Compound, Case, Method, Remark, O 1s XPS binding energy shift vs. the mean over O atoms in the defect-free film [eV]
amorphous InGaZnO4 of low density (5.53 g/cm³), "O atom (of a hydroxyl; neighbours In at 2.08 Å (which has 4 O), In at 2.15 Å (5 O); H at 0.981 Å; 0.98 Å from the defect) at an O vacancy holding two H (charge +2; as one H on metal and a hydroxyl; the missing O was bonded to 4 In; nearest metals In at 2.3 Å, In at 2.3 Å, In at 2.3 Å, In at 2.6 Å and Ga at 3.6 Å)", HSE06 ΔSCF on r2SCAN geometries, "a learned potential made the glass; without the cell's charged background, about 0.2 eV higher per unit of positive charge", 1.11